Calculated properties

an In2AlAs2Sb(100) slab (space group Imm2, No. 44) (8.7 Å film) was studied in PBE, where its surface energy equals 0.4 J/m².
Within PET-OMat-S+D3(BJ) (machine-learned potential), a ScIn2N3(100) slab (space group Cmc2_1, No. 36) (10.7 Å film) is found to have a surface energy of 1.7 J/m².